Computed values

r2SCAN run on Li2CN2 in I4/mmm, (100) surface finished: surface energy σ = 0.42 J/m^2